Calculated properties

We ran r2SCAN on Co on Zr's site in monoclinic ZrO2 [P21/c] (net spin 5 μB at charge 0 and 4 μB at charge -1) (remark: the spin is unsure; such values missed their lab check) and found that its relaxation energy (charge 0, from the geometry of charge -1) is 0.62 eV, its Huang Rhys factor (charge 0, from the geometry of charge -1) is 13, its effective phonon energy (charge 0, along the 0/-1 configuration coordinate) is 37 meV, its relaxation energy (charge -1, from the geometry of charge 0) is 0.67 eV, its Huang Rhys factor (charge -1, from the geometry of charge 0) is 14 and its effective phonon energy (charge -1, along the 0/-1 configuration coordinate) is 37 meV.